RPBE gives diffusion of the pair of substitutional Al and a vacancy on Si sites along the (114)[1-10] symmetric tilt grain boundary in C11b MoSi2 (remark: not checked against measurements) an energy change on moving the defect from bulk MoSi2 to the boundary (negative if energetically favourable) of -2.29 eV.

RPBE gives diffusion of the pair of substitutional Sb and a vacancy on Si sites along the coincidence interface of tetragonal MoSi2(110) with N-terminated TiN(111) (matched at 4:9 surface cells, rotated by 0.1°, TiN strained by 0.9% and 0.6%) (remark: the same calculation in r2SCAN missed its lab check; an idealized interface) an energy change on moving the defect from bulk MoSi2 to the boundary (negative if energetically favourable) of -1.82 eV.